DFT results

Task: estimate the rev-vdW-DF2 result for a bilayer of WSSe (S-W-Se from the bottom) on WSSe (Se-W-S from the bottom) sliding from AbA BcB to AbA CaC stacking (under a vertical pressure of 1 GPa, sites lettered from the bottom, anions in capitals) (remark: not checked against measurements; sensitive to the choice of valence shells).
Answer: energy barrier for interlayer sliding 23.09 meV per unit cell, area-normalized sliding barrier 2.549 meV/Å^2 and maximum interlayer shear stress 690 MPa